zinc hydroxide fluoride in Pnma, No. 62 | r²SCAN+rVV10 | heat of formation: -1.9 eV atom⁻¹
Lu5Pt9ZnSn4 in I-4 | r²SCAN | heat of formation: -1.0 eV atom⁻¹
TiSi$_{2}$N$_{4}$ in P2$_{1}$/m, No. 11 | r²SCAN | heat of formation: -1.3 eV atom⁻¹
Bi4Sn2Ti12KSb8 in P6/mmm, no. 191 | r²SCAN+rVV10 | heat of formation: -0.4 eV atom⁻¹
calcium lead selenide Ca$_{3}$Pb$_{4}$Se$_{7}$ in R$\bar{3}$m, No. 166 | r²SCAN+rVV10 | heat of formation: -1.4 eV atom⁻¹
NaCaMg4Cr4Si5O20(AsO4) in I-4c2 | r²SCAN+U | heat of formation: -2.8 eV atom⁻¹
BiAsO$_{3}$ in P2$_{1}$/c, No. 14 | r²SCAN | heat of formation: -1.3 eV atom⁻¹
Zr$_{2}$MoSi$_{4}$As$_{2}$ in I4/mmm, No. 139 | r²SCAN | heat of formation: -0.6 eV atom⁻¹
BeGeP$_{2}$ in Pna2$_{1}$, No. 33 | HSE06 | heat of formation: -0.3 eV atom⁻¹
KCu$_{3}$Ni$_{3}$Sc(P$_{2}$O$_{7}$)$_{4}$ in P2, No. 3 | r²SCAN+U | heat of formation: -2.2 eV atom⁻¹
Ag8In8AsTe7S7I in P1, no spin | HSEsol | heat of formation: -0.4 eV atom⁻¹
potassium nickel tin oxide K$_{18}$Ni$_{10}$Sn$_{11}$O$_{40}$ in P1, No. 1 | r²SCAN+U | heat of formation: -1.7 eV atom⁻¹